Simulation summary

4H-SiC (space group P63mc), N on C's site next to interstitial N, 4H polytype, charge +1, spin 1/2, on the quasi-cubic site of C, about Cs symmetry, nucleus: C with 1 N at 1.38 Å and 2 Si at 1.80 Å, with the most spin; r2SCAN on HSE06 geometries (remark: in a test radical the isotropic part was over 25% off the all-electron value); carbon-13 contact hyperfine coupling 114 MHz; dipolar part of the ¹³C hyperfine interaction, (A∥ − A_iso)/2 66.2 MHz
C (space group Fd-3m), substitutional Cl dopant (ClC), charge +1, spin 1, about C2v symmetry, nucleus: C with 4 C at 1.48 to 1.56 Å, 1.48 Å from the atom with the most spin, mean of 2 alike; DD-PBE0 on HSE06 geometries; carbon-13 contact hyperfine coupling -5.68 MHz; dipolar part of the ¹³C hyperfine interaction, (A∥ − A_iso)/2 -0.49 MHz; Voronoi spin population of the atom -0.002 electrons